According to PBEsol, a sheet of TaNbS2Se2 (+1% uniaxial strain along a shortest lattice vector) has a vacuum work function of 5.0 eV.
At the rSCAN level, a 2D slab of NbS₂ (+3% uniaxial strain in its plane, at right angles to a shortest lattice vector) shows a vacuum work function of 6.3 eV.
At the LDA level, a 2D slab of TaTe₂ shows a vacuum work function of 5.1 eV.
According to PBE, a 2D slab of NbSSe (remark: doubtful) has a vacuum work function of 5.7 eV.
According to r2SCAN+rVV10, a 2D slab of VWTe₄ has a vacuum work function of 5.0 eV.
At the r2SCAN+rVV10 level, a 2D slab of NbMoSe₂Te₂ (-1.5% biaxial strain in its plane) (remark: doubtful) shows a vacuum work function of 5.2 eV.
At the WC level, a 2D slab of NiO (on the lattice of SnO) (remark: doubtful: the cell isn't fully relaxed) shows a vacuum work function of 5.2 eV.
According to MS2, a 2D slab of NbWS₂Te₂ (remark: doubtful) has a vacuum work function of 5.0 eV.
According to PBEsol, a 2D slab of TiPtSTe₃ (+1.5% biaxial strain in its plane) (remark: doubtful) has a vacuum work function of 4.4 eV.
At the HSE06 level, a 2D slab of SnSTe (remark: doubtful: this k-mesh is coarse for a metal) shows a vacuum work function of 4.9 eV.
At the PBEsol level, a 2D slab of Hf₂V₂S₃Se₅ (on the lattice of Hf2Sn2S3Se5) shows a vacuum work function of 5.7 eV.
At the PBE level, a 2D slab of HfVS₄ (+1.6% uniaxial strain in its plane, at right angles to a shortest lattice vector) shows a vacuum work function of 5.9 eV.